Computed values

[r²SCAN] Ba₇Sr₆HgO₂₈ (011̄) (space group No. 1) (remark: may be polar): surface energy = 0.51 J/m²
[r²SCAN] V₅Cr₂Al₅O₁₈ (011̄2) (space group No. 147) (remark: perhaps lowered by a distortion): surface energy = 1.84 J/m²